Task: estimate the r2SCAN+rVV10 result for acetic acid adsorbed on hydroxylated wurtzite ZnO(0001), with 5.6 bridging OH per nm² (adsorbed without dissociation, 0.92/nm²) (remark: the slab has an unscreened polarization field; at best metastable, as a reacted form is lower in r2SCAN+rVV10; a bond of the surface opens).
Answer: shortest bond from adsorbate O to surface Zn 1.93 Å, shortest bond from adsorbate C to surface O 1.46 Å, shortest hydrogen bond (O-H···O, from the adsorbate's H to the acceptor) 1.75 Å, largest change in C-O bond length on adsorption 0.135 Å, largest change in O-H bond length on adsorption 0.027 Å and largest change in C-C bond length on adsorption 0.026 Å

Task: estimate the r2SCAN+rVV10//rev-vdW-DF2 result for the sublimation of 1/2 Ni₂(C₅H₅)₂(CO)₂(s) to NiC₆H₅O(g) (molecular crystal in P1̄ with Z = 4 in the primitive cell, ordered approximant of a disordered structure) (remark: the same calculation in rev-vdW-DF2 missed its lab check on differences between like compounds).
Answer: static sublimation energy (no vibrations) 175.0 kJ/mol and sublimation enthalpy at 298 K (estimated as the static energy minus 2RT) 170.0 kJ/mol

Q: What does HSE06 on r2SCAN geometries give for an O atom (neighbours Zn at 2.03 Å (which has 4 O), Zn at 2.05 Å (4 O), In at 2.16 Å (5 O), In at 2.26 Å (5 O); 2.39 Å from the defect) at interstitial H (charge 0; as H on metal; nearest metals Zn at 1.7 Å, Zn at 1.8 Å, In at 3.0 Å, Zn at 3.1 Å and Ga at 3.5 Å) in low-density amorphous structure of InGaZnO₄ at 5.24 grams per cubic centimetre (remark: a learned potential made the glass; the structure isn't a minimum in HSE06; this form is never the stable one in HSE06)?
A: The net s spin on the atom (in its PAW sphere) is 0.006 electrons and the net p spin on the atom (in its PAW sphere) is 0.124 electrons.

Q: What does DFT-r2SCAN give for an O atom (bonded to 3 In and 1 Zn; to 2 In and 1 Zn without the defect; 2.45 Å from the defect) at interstitial H (charge -1; as H on metal; nearest metals In at 1.9 Å, In at 2.0 Å, Zn at 3.1 Å, Zn at 3.2 Å and In at 3.3 Å) in amorphous In-Ga-Zn oxide (In:Ga:Zn = 2:1:2) (remark: such values missed their lab check; a learned potential made the glass; the structure isn't a minimum in HSE06; usually not the lowest form at this charge)?
A: The quadrupole coupling C_Q of ¹⁷O is 2.37 MHz and the field-gradient asymmetry η is 0.69.

Q: What does r2SCAN+rVV10//rev-vdW-DF2 give for the reaction Cu(CH3)* + H* → Cu* + CH4* on Al-terminated θ-CuAl2(001) (remark: the same calculation in rev-vdW-DF2 missed its lab check; the saddle is only one stage's, and another may be higher; a lower minimum lies just before the saddle; DFT didn't follow the whole path)?
A: The activation barrier from the separately adsorbed reactants is 0.62 eV.

Q: What does transition-state theory on rev-vdW-DF2//r2SCAN+rVV10 give for the reaction [C4H10N]H* + RuO4 → [C4H10N]ORuO2(OH)* at a full inhibitor layer of butylamine (bound by BuNH2 → C4H11N*; 1.7 per nm²), less one molecule per cell, on amorphous Si3N4 with 4.3 NH2 and 4.3 NH per nm² (1.16 nm² cell, gas at 10 Pa) (remark: not checked against measurements; a higher saddle may lie on the way; a lower path may exist; an unconfirmed saddle; its edge-sharing tetrahedra may be unusually reactive; one patch of a glass that a learned potential made; the slab has a lower form; with estimated vibrations)?
A: The log10 of the reverse rate constant in s⁻¹ (250 °C) is -4.8 and the log10 of the reaction probability per collision (250 °C) is -5.5.

Q: What does r2SCAN ΔSCF on r2SCAN+rVV10 geometries give for an O atom (bonded to C, and to Si and Ti of the surface) of intact adsorbed CoCp(CO)2 on bare C54-TiSi2(001) (coverage 0.64 per nm²) (remark: not checked against measurements; the thin slab distorts; the surface is metastable, as it has a lower form; at best metastable, as a reacted form is lower; a bond of the surface opens)?
A: The core-level O 1s binding-energy shift (relative to O bonded to C in gaseous CoCp(CO)2, after adding the adsorbate-free surface's work function) is -3.59 eV, the initial-state part of the O 1s shift (relative to O bonded to C in gaseous CoCp(CO)2, after adding the adsorbate-free surface's work function) is -0.62 eV and the final-state (screening) part of the O 1s shift (relative to O bonded to C in gaseous CoCp(CO)2, after adding the adsorbate-free surface's work function) is -2.97 eV.

Task: estimate the transition-state theory on optB88-vdW//r2SCAN+rVV10 result for Mo(C6H6)2 adsorbed on a full inhibitor layer of aniline (bound by aniline + OH* → C6H6N* + H2O; 4.5 per nm²), less one molecule per cell, on amorphous Al2O3 with 7.2 OH per nm² (1.11 nm² cell, gas at 10 Pa) (remark: not checked against measurements; a structure isn't fully relaxed; one patch of a glass that a learned potential made; the slab has a lower form; with estimated vibrations).
Answer: log10 of the equilibrium fractional coverage by the intact molecule, ignoring reactions (250 °C) -5.4

Q: What does r2SCAN+rVV10 give for anion-doped polar o-HfO₂ with 3.12% of the anion sites occupied by N and 1.56% of the O sites vacant as charge compensation (0% biaxially strained (111) film, modeled with a cell of Hf₃₂O₆₁N₂)?
A: The effective coordination number of Hf is 6.7, the mean bond length of Hf is 2.132 Å, the effective coordination number of O is 3.4, the mean bond length of O is 2.131 Å, the effective coordination number of N is 3.8 and the mean bond length of N is 2.120 Å.

Task: estimate the DFT-r2SCAN result for an O atom (bonded to 2 In and 2 Zn; 2.74 Å from the defect) at an O vacancy holding one H (charge -1; as H on metal; the missing O was bonded to 1 In and 3 Zn; nearest metals In at 1.4 Å, Zn at 1.8 Å, Zn at 2.1 Å, Zn at 2.7 Å and Zn at 3.3 Å) in amorphous In-Zn mixed oxide with a molar In-to-Zn ratio of 1:3 (remark: such values missed their lab check; a learned potential made the glass; it may ionize in a larger cell; metals trap two of the electrons, and in HSE06 such forms are almost never as stable as charge +1; the sign means little, as η is near 1).
Answer: quadrupole coupling C_Q of ¹⁷O 1.98 MHz and field-gradient asymmetry η 0.99

Task: estimate the RPBE result for Zn at the Σ5 (210)[001] symmetric tilt grain boundary in fcc Cu (1.17 solute atoms per nm²) (remark: the same calculation in r2SCAN missed its lab check).
Answer: segregation energy from its most stable site in bulk Cu (negative if bound) (most stable site) -0.15 eV

Task: estimate the harmonic transition-state theory on RPBE//rev-vdW-DF2 result for the bond-breaking step MoOCl₄* → MoCl₄* + O* on hydrogen-precovered molybdenum (321), 10.8 H nm⁻² (slab cell with a surface area of 1.11 nm²) (remark: the barrier may be too high, as the path starts above the reactants' lowest state; the layer rearranges into a higher form than its reference, and a lower one may exist; may be too fast, as any rise to the separated fragments isn't counted; further bonds break past the saddle).
Answer: log10 of the reaction probability per collision from the gas (300 °C, if the layer doesn't block it) 0.0

Task: estimate the B2GP-PLYP-D3(BJ)//ωB97X-D3(BJ) result for the gas-phase ion-pair formation e⁻ + RhOI → RhO⁺ + I⁻ + e⁻ (remark: not checked against measurements).
Answer: thermochemical threshold energy at 0 K 8.18 eV

Q: What does LC-ωPBE-D3(BJ)/SMD//B3LYP-D4 give for Si–O bond cleavage in SiF₃-OB(OH)₃⁻ (borosilicate glass cluster model) by H₃PO₄ in aqueous solution (explicit solvation by 3 further H2O, 1 mol dm⁻³ etchant, by an associative mechanism) (remark: this method missed its lab check)?
A: The Gibbs energy barrier at 25 °C (largest rise from the reactants or any minimum reached first) is 27.4 kJ/mol and the log10 of the Eyring rate per bond in s⁻¹ (25 °C, 1 mol/L of etchant) is 8.0.

Task: estimate the r2SCAN on HSE06 geometries result for Co_Hf in monoclinic hafnium oxide (charge -1, spin 2, about C1 symmetry, nucleus: Co with 5 O at 1.92 to 2.26 Å, part of the defect and with the most spin).
Answer: net spin on the atom (in its Voronoi cell) 3.068 electrons

Q: What does r2SCAN+rVV10 give for nitrogen-doped penta-PdS₂ monolayer, nitrogen on the sulfur site, free-standing (remark: a lower bound, as the guest's own compounds aren't counted; not checked against measurements)?
A: The formation energy when neutral (S-rich, with N from N2 gas) is 2.02 eV and the formation energy when neutral (Pd-rich, with N from N2 gas) is 1.70 eV.

Task: estimate the RPBE + transition-state theory with r2SCAN vibrations result for Al3Nb (I4/mmm) (0.2 at.% excess Al, D022 structure) (remark: the same calculation in r2SCAN missed its lab check on diffusion in compounds; leaves out a mechanism that could be faster; a lower path may exist).
Answer: Arrhenius activation energy at 300 °C of the net-transport (not tracer) diffusivity of whole formula units (along c) 5.38 eV, log10 of the net-transport (not tracer) diffusivity of whole formula units in cm²/s at 100 °C (along c) -71.9, log10 of the net-transport (not tracer) diffusivity of whole formula units in cm²/s at 300 °C (along c) -46.6 and log10 of the net-transport (not tracer) diffusivity of whole formula units in cm²/s at 400 °C (along c) -39.5

Q: What does PBE0-D3(BJ)//ωB97X-D3(BJ) give for the gas-phase oxidative addition MoHCp(CO)2 + NH3 → MoH2(NH2)Cp(CO)2 (remark: the same calculation in ωB97M-V missed its lab check on activation energies)?
A: The activation enthalpy at 298 K (from separated reactants, singlet path) is 18.7 kJ/mol.

Task: estimate the ωB97M-V//r2SCAN+rVV10 result for the reaction Al* + 3 F* + HBr(g) → AlF2Br(g) + HF(g) at the added Al atom (originally bonded to 5 F) on α-AlF₃(011̄2) with an added AlF₃ monomer (1.92 nm² slab cell) (remark: r2SCAN+rVV10 missed its lab check on which materials etch).
Answer: overall reaction energy per atom removed 3.53 eV

Task: estimate the ωB97X-D3(BJ) result for gaseous NO⁺ (singlet, cation of: nitric oxide).
Answer: Hirshfeld charge on the N atom 0.58 e and Hirshfeld charge on the O atom 0.42 e

Q: What does DFT-r2SCAN give for polar o-Hf₀.₅Zr₀.₅O₂ with 6.25% of the cations replaced by Sn (unstressed, one Hf₁₅Zr₁₅Sn₂O₆₄ special quasi-random structure, single-domain, long axis labelled 1, positive 3 along the polarization relative to the fluorite parent phase) (remark: not checked against measurements)?
A: The piezoelectric constant d33 is -2.7 pm/V, the piezoelectric constant d31 is -7.3 pm/V, the piezoelectric constant d32 is -1.9 pm/V, the piezoelectric constant d15 is -5.5 pm/V, the piezoelectric constant d24 is 6.1 pm/V and the piezoelectric constant d33,f of a clamped film (along c) is -4.77 pm/V.

Q: What does binary-encounter-Bethe (BEB) theory on Hartree-Fock orbitals with an ωB97M-V threshold give for gaseous InHBr2 (name: dibromohydridoindium) (remark: not checked against measurements)?
A: The total electron-impact ionization cross section at 100 eV is 11.5 Å², the total electron-impact ionization cross section at 200 eV is 8.89 Å², the total electron-impact ionization cross section at 500 eV is 5.19 Å² and the total electron-impact ionization cross section at 1000 eV is 3.15 Å².

Task: estimate the PBEsol ΔSCF on r2SCAN+rVV10 geometries result for a C atom (in C9H17HfN2; bonded to 3 H and N; one of 4 alike) of the adsorbed product of the step O-H* + HfCp(NMe2)3 → O-Hf(C5H5)(NMe2)2* + HNMe2 on silanol-terminated SiO₂ (α-cristobalite, (101) face) with 4.9 single ≡Si–OH sites per nm² (areal coverage of 0.61 per square nanometer) (remark: its lab check passed, but had no case like this; the product may have lower forms).
Answer: core-level C 1s binding energy (from the vacuum level of the adsorbate-free surface, calibrated to one measured line) 291.08 eV

Q: What does CCSD(T) with measured sublimation enthalpies and rev-vdW-DF2's formation energy of the solid give for the reaction Pt(MeCp)(CH3)3(g) + 1/3 Si3H8(g) → PtSi(s) + cyclo[C(CH2)CHCHCHCH](g) + 3/2 C2H4(g) + 10/3 H2(g)?
A: The reaction enthalpy at 298 K is -0.57 eV.